First-principles data

crystal, space group, system, theory, remark, γ_surf [J m-2]
Ca2Nb2O7 (calcium pyroniobate), "C2/m, No. 12", "(110) surface plane, 5.5 Å slab", vdW-DF3-opt1, doubtful: it includes the strain energy of another functional's geometry, 0.90
HfCoSi, "Pnma, No. 62", "(001) surface plane, 7.0 Å slab", HSE06 hybrid DFT, doubtful: it includes the strain energy of another functional's geometry, 2.93
VPd3, Pm-3m, "(111) surface, 6.6 Å film", BEEF-vdW, doubtful: it includes the strain energy of another functional's geometry, 1.53
ordered Mg0.75Zn0.25O, "P4/nmm, No. 129", "(100) surface plane, 6.0 Å slab", DFT (PBEsol), -, 2.06
Pd5Ag, "Cmmm, No. 65", "(010) surface plane, 5.9 Å slab", r²SCAN+D3(BJ)-ATM+SOC, doubtful: it includes the strain energy of another functional's geometry, 1.96
UPS, P4/nmm, "(100) surface, 11.1 Å film", LDA+SOC, doubtful: it includes the strain energy of another functional's geometry, 1.58
TlInTiF6, Cm, "(010) surface, 12.1 Å film", r2SCAN meta-GGA, -, 0.14
Ta4Mo, "I4/mmm, No. 139", "(101) surface plane, 9.5 Å slab", DFT-LDA, doubtful: it includes the strain energy of another functional's geometry, 3.39
Ca3ZrPd4, "P4/mmm, No. 123", "(110) surface plane, 9.6 Å slab", HSE06 hybrid DFT, doubtful: it includes the strain energy of another functional's geometry, 0.82
MoRu2, "C2/m, No. 12", "(110) surface plane, 7.8 Å slab", r2SCAN meta-GGA, -, 3.10
Ag4ZnIn2, "C2/m, No. 12", "(100) surface plane, 17.4 Å slab", BEEF-vdW, -, 0.58
TiVAs, "P4/nmm, No. 129", "(100) surface plane, 8.9 Å slab", DFT (PBEsol), -, 2.23
HgGeSe, "Pmn21, No. 31", "(110) surface plane, 6.6 Å slab", DFT-LDA, doubtful: it includes the strain energy of another functional's geometry, 0.31
PtPd4Cu4, "I4/mmm, No. 139", "(100) surface plane, 8.0 Å slab", r²SCAN+SOC, doubtful: it includes the strain energy of another functional's geometry, 1.73
Cr2O3 (chromic oxide), "Immm, No. 71", "(010) surface plane, 7.7 Å slab", PBEsol+U, not the ground state; doubtful: it includes the strain energy of another functional's geometry, 1.30
HfZrSn, Pnma, "(100) surface, 11.7 Å film", GAM, doubtful: it includes the strain energy of another functional's geometry, 2.05